Calculated properties

| compound | space group | system | theory | remark | result |
|---|---|---|---|---|---|
| amorphous InGaO_x (In/Ga = 1/1) | - | O atom (neighbours Ga at 1.83 Å (which has 3 O), Ga at 1.86 Å (4 O), In at 2.31 Å (6 O); 2.58 Å from the defect) at an O vacancy holding one H (charge -1; as H on metal; the missing O was bonded to 1 In and 2 Ga; nearest metals Ga at 1.7 Å, In at 2.0 Å, Ga at 3.0 Å, Ga at 3.5 Å and Ga at 3.5 Å) | r²SCAN | not checked against measurements; a learned potential made the glass; it may ionize in a larger cell; metals trap two of the electrons, and in HSE06 such forms are almost never as stable as charge +1; includes a lasting rearrangement of the glass; without the cell's charged background, about 0.2 eV higher per unit of positive charge; with the core hole its sign may differ | ΔE_B(O 1s, initial state) with respect to the pristine-film O average 0.47 eV; initial-state chemical shift of the O 1s XPS binding energy from the same atom's defect-free value 0.84 eV |
| amorphous Si3N4 with 4.3 NH2 and 4.3 NH per nm² | - | reaction NH2* + H2S → SH* + NH3 (surface group's replacement), 1.16 nm² cell | HSE06-D3(BJ)//r2SCAN+rVV10 | one patch of a glass that a learned potential made | computed thin-slab band gap including surface states before the reaction 4.34 eV; highest occupied orbital energy E_HOMO of the unreacted slab (vacuum level at zero) -5.17 eV; E_LUMO − E_vac of the slab before reaction -0.83 eV; computed E_LUMO − E_HOMO of the thin slab in the TS configuration (surface states counted) 3.99 eV |
| ordered Hf0.5Zr0.5O2 | Pc, no. 7 | W-O pair (W_Hf–O_i), polar orthorhombic phase, Hf and Zr in alternate (001) planes, charge -1, spin 1/2, about C1 symmetry, nucleus: Hf with 7 O at 2.02 to 2.35 Å, 3.66 Å from the atom with the most spin | r2SCAN on HSE06 geometries | hardly checked against measurements for such a metal; the isotropic part lacks core polarization | isotropic hyperfine coupling constant of ¹⁷⁷Hf 8.79 MHz; ¹⁷⁷Hf anisotropic hyperfine parameter b (A∥ = a + 2b) 0.47 MHz |
| alpha-Al2O3 | - | Ga-La pair (Ga_Al–La_Al), charge +1, spin 1/2, about C1 symmetry, nucleus: O with 4 Al at 1.86 to 1.99 Å, 2.52 Å from the atom with the most spin | HSE | - | p-projected spin magnetization within the atom's PAW sphere 0.036 electrons |